DFT results

When adsorbed atomic F on clean Ru(0001) (0.99 nm⁻² coverage) is calculated with r²SCAN on r²SCAN+rVV10 geometries, the work function with the adsorbate present is 5.18 eV.

When reacted XeF2 (split into Xe (on Mo) and 2 × F (on Mo)) on clean Mo(110) (0.89 nm⁻² coverage) is calculated with r²SCAN on r²SCAN+rVV10 geometries (remark: other products may be lower), the work function with the adsorbate present is 4.24 eV.

We ran r²SCAN on r²SCAN+rVV10 geometries on intact adsorbed dicobalt hexacarbonyl tert-butylacetylene on Ir(111) surface with a 1/4 ML (2×2) oxygen overlayer in fcc hollow sites (0.98 nm⁻² coverage) (remark: at best metastable, as a reacted form is lower) and found that its work function with the adsorbate present is 4.77 eV.